Calculated properties

We ran r²SCAN on HSE06 geometries on Al on Hf's site next to W on Hf's site in monoclinic HfO2 (P21/c) (charge -2, spin 3/2, about C1 symmetry, nucleus: Hf with 7 O at 2.02 to 2.27 Å, 3.36 Å from the atom with the most spin) (remark: hardly checked against measurements for such a metal; the isotropic part lacks core polarization) and found that its isotropic ¹⁷⁷Hf hyperfine coupling a is 7.09 MHz and its axial ¹⁷⁷Hf hyperfine coupling b (A∥ = a + 2b) is -0.24 MHz.
When a defect pair of a tantalum dopant on a hafnium site and an aluminum dopant on a hafnium site in HfZrO4 (Pc) (polar orthorhombic phase, Hf and Zr in alternate (001) planes, charge +1, spin 1/2, about C1 symmetry, nucleus: Hf with 7 O at 2.02 to 2.47 Å, 2.47 Å from the atom with the most spin) is calculated with DD-PBE0 on HSE06 geometries (remark: the isotropic part lacks core polarization), the isotropic ¹⁷⁷Hf hyperfine coupling a is -8.96 MHz and the axial ¹⁷⁷Hf hyperfine coupling b (A∥ = a + 2b) is 0.29 MHz.
We ran HSE06 on a defect pair of a nitrogen dopant on an oxygen site and a hafnium dopant on an aluminum site in alpha-Al2O3 (charge +1, spin 1/2, about C1 symmetry, nucleus: Hf with 5 O at 1.97 to 2.14 Å and 1 N at 2.16 Å, part of the defect, 2.16 Å from the atom with the most spin) (remark: the isotropic part lacks core polarization) and found that its isotropic ¹⁷⁷Hf hyperfine coupling a is 44.0 MHz and its axial ¹⁷⁷Hf hyperfine coupling b (A∥ = a + 2b) is 9.84 MHz.
When a defect pair of an yttrium dopant on a hafnium site and a fluorine dopant on an oxygen site in tetragonal HfSiO4 (I4_1/amd) (charge +1, spin 1/2, about Cs symmetry, nucleus: Hf with 8 O at 2.04 to 2.27 Å, 2.27 Å from the atom with the most spin) is calculated with PBEsol on HSE06 geometries (remark: the isotropic part lacks core polarization), the isotropic ¹⁷⁷Hf hyperfine coupling a is -6.01 MHz and the axial ¹⁷⁷Hf hyperfine coupling b (A∥ = a + 2b) is -0.23 MHz.
When a defect pair of a hafnium dopant on an aluminum site and a boron dopant on an aluminum site in wurtzite AlN (charge 0, spin 1/2, about C1 symmetry, nucleus: Hf with 5 N at 2.06 to 2.82 Å, part of the defect and with the most spin) is calculated with HSE06 (remark: hardly checked against measurements for such a metal; the orbital term is left out, and may be large; the isotropic part lacks core polarization), the isotropic ¹⁷⁷Hf hyperfine coupling a is 57.4 MHz and the axial ¹⁷⁷Hf hyperfine coupling b (A∥ = a + 2b) is 11.3 MHz.
We ran HSE06 on a defect pair of an oxygen interstitial and a hafnium dopant on a zirconium site in monoclinic ZrO2 (charge -1, spin 1/2, about C1 symmetry, nucleus: Hf with 7 O at 2.05 to 2.26 Å, part of the defect, 3.23 Å from the atom with the most spin) (remark: this charge is never the stable one; the isotropic part lacks core polarization) and found that its isotropic ¹⁷⁷Hf hyperfine coupling a is -10.5 MHz and its axial ¹⁷⁷Hf hyperfine coupling b (A∥ = a + 2b) is -0.38 MHz.